1. LiZn3InS5 (P1), (423) surface: r2SCAN+rVV10 specific surface energy 0.7 J m⁻²
2. AgMn12Se12At (P1): HSE06 formation energy from the elements -1.0 eV/atom
3. Bi2Sn12HgIr11Ni2(0001) slab (R-3m), alternative termination, non-spin-polarized: r²SCAN specific surface energy 0.4 J m⁻²
4. OsTeSe (P213): r2SCAN+rVV10 formation energy from the elements -0.2 eV/atom
5. Sm2ErAu3Sb4 (I-42d): r²SCAN volume 25 A^3/atom
6. Ge3I4Br2 (P-3m1): r2SCAN+D4 crystal density 4.78 g/cm³
7. BiOS (I4/mmm): DD-r2SCANH with spin-orbit coupling offset of the lowest direct gap above the band gap computed with DD-r²SCANH 0.62 eV
8. Ga2S3 (digallium trisulfide) (P-3m1): DD-r2SCANH with spin-orbit coupling offset of the lowest direct gap above the band gap computed with DD-r²SCANH 0.24 eV
9. Al3PtNi2La3 (P-62m): r²SCAN calculated VBM–CBM gap 0.0 eV
10. Sc5Si3 (P63/mcm): r²SCAN volume 20 A^3/atom
11. EuMg3B8F32 (P-1): r2SCAN+rVV10 (remark: the magnetic order is undecided) magnetic moment per atom 0.2 μB/atom
12. Zr6Pb2C3H4 (R-3m): r²SCAN calculated VBM–CBM gap 0.0 eV